Simulation summary

kappa-Co3AlC [Pm-3m]
functional: DFT-r2SCAN
net magnetic moment: 0.57 μB/atom

K2TiH6 [P-62m]
functional: DFT-r2SCAN
net magnetic moment: 0.00 μB/atom

CuFe2GaTe4 [I-42m]
functional: r²SCAN+rVV10
net magnetic moment: 0.00 μB/atom

rhombohedral CaInF3 [R3m]
functional: DFT-r2SCAN
net magnetic moment: 0.00 μB/atom

MnFeAs [P-62m]
functional: DFT-r2SCAN
net magnetic moment: 0.00 μB/atom

KLi2BN2 [I4/mmm]
functional: DFT-r2SCAN
net magnetic moment: 0.00 μB/atom

RbCl3 [I4/mcm]
functional: r²SCAN+rVV10
net magnetic moment: 0.00 μB/atom

Cs2Sn2O3 [I213]
functional: r²SCAN+rVV10
net magnetic moment: 0.00 μB/atom

PdSbAs [P213]
functional: r²SCAN+rVV10
net magnetic moment: 0.00 μB/atom

trigonal Li3AgH2 [P-3m1]
functional: vdW-DF3-opt2
net magnetic moment: 0.00 μB/atom

Sm2CuCoO6 [R-3]
functional: DFT-r2SCAN
remark: 4f moments left out
net magnetic moment: 0.20 μB/atom

orthorhombic SrMg4Sb [Cmcm]
functional: DFT-PBEsol
net magnetic moment: 0.00 μB/atom